formula & space group & theory & net magnetic moment [μB/atom] \\
\hline
FeHf$_{3}$N & Cmcm, no. 63 & r2SCAN & 0.0 \\
C$_{3}$H$_{7}$FeN$_{2}$O$_{2}$S & P$\bar{1}$, no. 2 & r2SCAN+rVV10 & 0.0 \\
CoMg$_{2}$SrH$_{8}$ & P$\bar{3}$m1, no. 164 & r2SCAN & 0.0 \\
CuYF$_{5}$ & C2/c, no. 15 & r2SCAN & 0.0 \\
UNa$_{5}$S$_{5}$ & C2/m, no. 12 & r2SCAN & 0.0 \\
MnPt$_{2}$Si & Cmcm, no. 63 & r2SCAN & 1.1 \\
NaNiIrF6 & P-31c & r2SCAN+U & 0.2 \\
La2Si & Pnma & r2SCAN & 0.6 \\
EuLiBO$_{3}$ & C2/m, no. 12 & r2SCAN & 1.2 \\
HgPtPu & Cmcm, no. 63 & r2SCAN & 0.0 \\
Cs3WH7 & Fmm2 & r2SCAN & 0.0 \\
Pu$_{2}$CeK$_{2}$S$_{6}$ & C2/m, no. 12 & r2SCAN+rVV10 & 0.9 \\